{"compound": "GaInN2", "space_group": "P3m1, trigonal", "method": "PET-OMat-S (machine-learned potential)", "V/N [Å³/atom]": 13.9}